## methyl-terminated amorphous SiO2 with residual OH (2.8 Si-CH3 and 1.4 OH per nm²), a model of SiOCH, reaction O-H* + AlEt3 → O-AlEt2* + C2H6 (AlEt3 = triethylaluminium), 1.45 nm² supercell, gas pressure 10 Pa
transition-state theory on r²SCAN+rVV10 results
remark: this method missed its lab check on sticking probabilities; one patch of a glass that a learned potential made; the slab may have a lower form
log10 of the net rate per site in s⁻¹, ignoring competing reactions (150 °C): 4.4
log10 of the net rate per site in s⁻¹, ignoring competing reactions (250 °C): 4.3
log10 of the net rate per site in s⁻¹, ignoring competing reactions (350 °C): 4.1
log10 of the net rate per site in s⁻¹, ignoring competing reactions (450 °C): 3.6